{"compound": "Mo(110)-(2×1) with 0.5 ML of O in threefold hollow sites", "system": "surface Mo atom (bonded to O and 10 Mo, and to 2 O of the adsorbate; 1.0 Å below the adsorbate-free surface's top heavy atom) beside reacted 2,2,6,6-tetramethyl-3,5-heptanedione (enol) (split into C11H19O2 (on Mo) and H (on O)), coverage 0.55 per nm²", "method": "PBEsol ΔSCF on r²SCAN+rVV10 geometries", "remark": "its lab check passed, but had no case like this; other products may be lower", "Mo 3d5/2 core-level binding energy relative to E_F (calibrated against one experimental peak) [eV]": 228.38, "Mo 3d5/2 binding energy shift relative to the substrate peak [eV]": 0.48}